KFeSe$_{2}$ [C2/c]
functional: r2SCAN+rVV10
largest site-resolved magnetic moment: 3.31 μ_B
saturation magnetization: 0.00 T
experiment: ordered moment 3 μB (for Fe, moment perpendicular to chain)

Rb$_{2}$FeAuCl$_{6}$ [I4/mmm]
functional: r2SCAN+rVV10
largest site-resolved magnetic moment: 3.82 μ_B
saturation magnetization: 0.00 T
magnetic energy difference ΔE = E$_{other}$ − E$_{FM}$ (lowest-energy other order): -145 meV per magnetic atom